Simulation summary

Task: estimate the r²SCAN+rVV10 result for the etch step *PH2 + *PH → *P + PH3(g) (PH3 forming from PH2 and a neighbouring PH; once the site has reacted with 3 HBr) on clean GaP(110) (in-plane cell area of 1.25 nm²).
Answer: P-H distance at the transition state (a bond that the reaction forms) 1.90 Å, scissile P–H bond length in the transition structure 1.63 Å, P-Ga distance at the TS (shorter of the two bonds cleaved) 2.40 Å, transition-state P-Ga bond length, longer of the two bonds broken 3.09 Å and TS imaginary frequency (lower bound) 973 cm-1